DFT results

formula & space group & theory & result \\
\hline
InMgYSr & P4mm, no. 99 & r2SCAN & real part of the dielectric function at 633 nm -5.5; imaginary permittivity ε″ at 633 nm 16 \\
BiAg₂Sc & P4/mmm, no. 123 & r2SCAN & distance between nearest silver atoms 2.96 Å; minimum scandium–bismuth bond distance d_min 2.96 Å \\
Pd₂LaSi & Cmcm, no. 63 & r2SCAN & occupation n_5d per La atom 2.1; DOS-weighted average of E − EF over occupied La 5d states -2.37 eV; occupation n_4f per La atom 0.2; DOS-weighted average of E − EF over occupied La 4f states -2.07 eV; occupation n_4d per Pd atom 9.2; DOS-weighted average of E − EF over occupied Pd 4d states -3.46 eV \\
AlWMn₂ & Fm-3m, no. 225 & r2SCAN & spontaneous magnetization 1.05 T; Fermi-level spin polarization 4 % \\
ordered Ti₂Ga₀.₅Al₂.₅ & P4/m, no. 83 & r2SCAN & ε2^inter(0.5 eV) 61; ε2^inter(0.75 eV) 44; ε2^inter(1 eV) 36; ε2^inter(1.25 eV) 28; ε2^inter(1.5 eV) 25; ε2^inter(2 eV) 19 \\
MoBaNaF₆ & P312, no. 149 & r²SCAN+U & formation enthalpy -3.33 eV per atom \\
MgMoNi6 & P4/mmm & r2SCAN & ε2^inter(0.5 eV) 40; ε2^inter(0.75 eV) 74; ε2^inter(1 eV) 69; ε2^inter(1.25 eV) 50; ε2^inter(1.5 eV) 53; ε2^inter(2 eV) 40 \\
CrW₃B₃ & Cmcm, no. 63 & r2SCAN & G 199 GPa; E 501 GPa; Poisson's ratio ν 0.26; ρ_calc 14.4 g/cc; modulus of hydrostatic compression 349 GPa; elastic anisotropy index Aᵁ 0.44 \\